Computed values

formula, system, method, remark, result
freestanding rutile-type TiO₂ (P42/mnm) nanosheet with (110) faces and a thickness of 6 cation layers, "2×1 surface cell, unpassivated surfaces, 1 Ba_Ti and 1 V_O per 38 Å² supercell, dopants in the central layers of the slab", r2SCAN+rVV10, not checked against measurements, solution energy (taking up rock-salt BaO and giving off rutile TiO2) 1.017 eV per Ba; magnitude of the change on doping in the vacuum-level step 0.66 eV
unsupported (001) nanosheet comprising 6 cationic layers of orthorhombic Pca21-ZrO₂, "polar axis along c, 1×2 supercell (53 Å²) with 2 OH⁻ adsorbed on the positive surface and 2 H⁺ on the negative surface, 1 Ba substituting for Zr and 1 oxygen vacancy, dopants in the outermost cation layer of the negative polar surface", one-shot HSE06 on r2SCAN+rVV10 orbitals and geometries, not checked against measurements; includes a lasting rearrangement of the host, solution energy (taking up rock-salt BaO and giving off monoclinic ZrO2) -2.087 eV per Ba